## RuRhAlGe (F-43m)
hybrid DFT (HSE06) results
theoretical electronic band gap: 0.00 eV

## Ga₅Pd₂Ca (Immm)
DFT (r2SCAN) results
heat of formation: -0.54 eV atom⁻¹

## TiMn₂Li₃Se₆ (C2/m)
DFT (r2SCAN) results
minimum titanium–selenium bond distance d_min: 2.57 Å
minimum manganese–selenium bond distance d_min: 2.64 Å
minimum lithium–selenium bond distance d_min: 2.72 Å

## Ni₃Mg₅O₈ (R-3m)
GW (G0W0 from r2SCAN) results
theoretical Eg (direct): 5.39 eV
theoretical band gap including spin-orbit coupling: 5.31 eV
spectral weight of the quasiparticle peak at the VBM: 0.71
QP weight at the CBM: 0.83